Calculated properties

CdZn3SSe3 (No. 160), uniaxially strained by +2% along [1-100], zero transverse strain by r2SCAN meta-GGA => directionally averaged hole effective mass (harmonic mean) 0.327 m_0, E_strain 2.713 meV per atom, uniaxial normal stress (compression negative) 2.011 GPa
hafnium titanium vanadium silicide HfTi2VSi4 (No. 25), at 4 gigapascals by r2SCAN meta-GGA => unit-cell edge length a 3.552 Å, length of lattice vector b 7.351 Å, cell length c 4.514 Å, density 6.164 g/cm^3, average nearest-neighbor distance ⟨dNN⟩ 2.544 Å, smallest first-neighbour distance of titanium 2.496 Å
KTiPCl (No. 160), using the KTiPBr cell parameters by DFT-LDA => net spin moment 0.25 μ_B/atom
PbCdSeTe (P3m1) by GLLB-SC => electron effective mass 0.37 m_0
CdZnS2 (R-3m), on the lattice of CdZnSe2 by vdW-DF-C09 (remark: doubtful: the gap is so narrow that the bands may be crossed or inverted) => calculated direct band gap 0.088 eV
Ge3N4 (I-43d) by GGA-PBE (remark: doubtful: the result may owe much to the strain of another method's geometry) => calculated direct band gap 1.925 eV
Al4PAs2Sb (No. 6), biaxially strained by -2.25% in the (010) plane by GGA-PBEsol => lowest zone-center optical phonon frequency (negative if imaginary) 44.31 cm^-1
NiSnO2Cl2, 2D sheet, +1.5% uniaxial strain along the shortest lattice vector by GGA-PBE (remark: doubtful: the k-mesh, or the interpolation on it, may be too coarse) => net spin moment 0.34 μ_B/atom
zinc germanide Zn5Ge (No. 155), biaxially strained by +2.25% in the (0001) plane by PBE+D3(BJ) => calculated bandgap energy 0.00 eV
intermetallic Ag2CuSn (No. 156), at 2.5 gigapascals by vdW-DF-C09 => volume per atom 17.2 Å³ per atom
Li2RbBiI6 (Fm-3m) by GGA-PBEsol => electron effective mass 0.51 m_0
PbSb2O6 (No. 166), at 3 gigapascals by r2SCAN meta-GGA => directionally averaged hole effective mass (harmonic mean) 3.920 m_0
tin hafnium sulfide SnHfS4 (No. 156) by rVV10 (remark: doubtful: it includes the strain energy of another functional's geometry) => E_f -1.09 eV per atom
Sc2AlGaO6 (Cm) by DFT-LDA => E_f -3.31 eV per atom
MoSeTe, 2D sheet, +2.4% in-plane biaxial strain by GGA-PBE => E_strain 13.64 meV per atom, avg. in-plane σ2D (tension > 0) 2.529 N/m
L11 NiCu by revPBE => net spin moment 0.10 μ_B/atom
titanium bismuth iron oxide TiBiFe2O6 (No. 146), +3.38% shear, axes [11-20] and [0001] by r2SCAN meta-GGA (remark: not the ground state) => net spin moment 0.90 μ_B/atom
mercury zinc sulfide HgZnS2 (No. 156), [0001] axis strained uniaxially by -1.6% by Stillinger-Weber (force field) => volume per atom 22.2 Å³ per atom
Ba2PbSnF8 (P4mm) by PET-MAD-S 1.6+D3(BJ) (machine-learned potential) => volume per atom 17.2 Å³ per atom
HfWO5 (Pm), +1.2% shear strain between [010] and [001] by mBJ => calculated bandgap energy 2.29 eV
zirconium ruthenium arsenide ZrRuAs (No. 189) by GGA-PBE => density of states within about 0.2 eV of the Fermi energy 0.640 states/eV per atom
tetragonal MoO2 by GGA-PBEsol => density of states within about 0.2 eV of the Fermi energy 0.521 states/eV per atom, spin polarization near EF 32.36 %, maximum spin magnetic moment on a single atom 1.033 μ_B
GeSi3 (No. 11), at 1.5 gigapascals by GGA-PBE => unit-cell edge length a 6.397 Å, length of lattice vector b 3.873 Å, cell length c 6.705 Å, density 3.137 g/cm^3, average nearest-neighbor distance ⟨dNN⟩ 2.366 Å, smallest first-neighbour distance of germanium 2.386 Å
ruthenium aluminum boride RuAl2B6 (No. 166), R-3m ordered phase, 58% dissimilar pairs by r2SCAN meta-GGA => volume per atom 8.5 Å³ per atom